Compound & Symmetry & Case & Functional & Elastic strain energy [meV atom⁻¹] & Mean in-plane stress σ∥ (positive = tensile) [GPa] \\
\hline
CaO₃ (calcium oxide) & Aea2 & +0.5% biaxial strain in the (001) plane & DFT-r2SCAN & 0.244 & 0.657 \\